DFT results

Calculations on a free-standing (010) slab of monoclinic (P21/c) ZrO2 with 6 cation layers (2 O_ads (peroxide)/27 Å² on each face) with HSE06 on r2SCAN+rVV10 geometries (remark: not checked against measurements; the k-mesh can miss a band edge) yield a VBM depth below the mean vacuum level of the two faces of 8.59 eV, an EA (average of both surfaces) of 3.87 eV and a calculated energy gap (counting any surface states) of 4.72 eV.
Calculations on one impact of a neutral 25 eV Ar atom on dimerized Si(100) (2×1) with a single F chemisorbed on every dimer atom (incident along the normal, on a line that passes 1.28 Å from F 1.5 Å above the top and 1.26 Å from Si at the top, slab at 0 K) with r2SCAN molecular dynamics (remark: one trajectory, not a mean) yield a kinetic energy of the remaining atoms at the end of the simulation (416 fs) of 7.01 eV, a change in potential energy ΔU at the end of the trajectory, t = 416 fs of 10.93 eV and a heat carried away to the surrounding material via damping during the entire 416 fs simulation of 5.34 eV.
Calculations on the gas-phase dissociative ionization e⁻ + MgMe2 → MgMe + CH3⁺ + 2 e⁻ with B2GP-PLYP-D3(BJ)//ωB97X-D3(BJ) (remark: not checked against measurements) yield a 0 K thermochemical threshold energy of 12.41 eV.
With LAK + Boltzmann transport with a constant mean free path, we obtain for Ir3Si (I4/mcm) (at the r2SCAN equilibrium geometry) (remark: not checked against measurements) a three-axis-averaged transverse orbital Δρ/ρ(0) at Bℓ = 100 T nm (ℓ the mean free path) of 1.8 %, a three-axis-averaged transverse orbital Δρ/ρ(0) at Bℓ = 1000 T nm (ℓ the mean free path) of 44 %, a longitudinal orbital MR (three-axis average, field × mean free path = 100 T nm) of 0.69 % and a longitudinal orbital MR (three-axis average, field × mean free path = 1000 T nm) of 17 %.
With transition-state theory on rev-vdW-DF2//r2SCAN+rVV10, we obtain for the reaction MoCl5 → MoCl5* (between the inhibitors) at a full inhibitor layer of butanethiol (bound by BuSH → C4H9S* + ½ H2; 5.9 per nm²) on bare Mo(110) surface (cell footprint 1.54 nm², gas pressure set to 10 Pa) (remark: not checked against measurements; each molecule is taken to wait as the bound ion; from a constrained structure, not a true saddle; its electronic state is in doubt; the adsorbed precursor is ionized, so this holds only at about one per cell; the inhibitors move aside, over an unknown barrier; the top may be a constrained point on the way into the layer; with estimated vibrations) a log10 of net reaction events per site per second at 250 °C, disregarding competing reactions of -18.3, a log10 of net reaction events per site per second at 400 °C, disregarding competing reactions of -14.4 and a log10 of net reaction events per site per second at 550 °C, disregarding competing reactions of -11.8.
Calculations on gaseous Ta(CH3)3Cl2 (at 10 Pa with 100 Pa N2 as the bath gas) with unimolecular rate theory on CCSD(T)//PBE0-D3(BJ) (remark: the same calculation in ωB97M-V missed its lab check on main-group rates; faster routes may be missing) yield a log10 k_uni (k_uni in s⁻¹, summed over all one-step decomposition channels) at 100 °C of -8.2, a log10 k_uni (k_uni in s⁻¹, summed over all one-step decomposition channels) at 200 °C of -3.5, a log10 k_uni (k_uni in s⁻¹, summed over all one-step decomposition channels) at 300 °C of -0.4, a log10 k_uni (k_uni in s⁻¹, summed over all one-step decomposition channels) at 400 °C of 1.7 and an onset temperature of one-step unimolecular decomposition, criterion k_tot = 0.01 s⁻¹ of 245 °C.
Calculations on the reaction [C2H2N3]* + HfCp(NMe2)3 → NMe2* + [C2H2N3]Hf(C5H5)(NMe2)2 (HfCp(NMe2)3 = (cyclopentadienyl)tris(dimethylamido)hafnium) at a full inhibitor layer of 1,2,4-triazole (bound by triazole + OH* → C2H2N3* + H2O; 3.4 per nm²), less one molecule per cell, on amorphous SiO2 surface bearing 4.1 OH groups per nm² (surface cell area 1.45 nm²) with ωB97M-V//r2SCAN+rVV10 (remark: not checked against measurements; a higher saddle may lie on the way; an unconfirmed saddle; one patch of a glass that a learned potential made; the slab has a lower form) yield a ΔETS (vs. separated reactants) of -0.47 eV and an activation energy Ea referenced to the adsorbed state of 0.57 eV.
Calculations on SiH3Cl_ad → SiH2Cl_ad + H_ad on TiSi2(021) (C49 phase, Si termination, axes b > c > a) with r2SCAN+rVV10//rev-vdW-DF2 (remark: the same calculation in rev-vdW-DF2 missed its lab check; the saddle has no imaginary mode on a rigid slab) yield an activation energy (Ea) relative to the adsorbed reactant state of 0.14 eV and a TS energy vs. gas-phase reactant of -0.26 eV.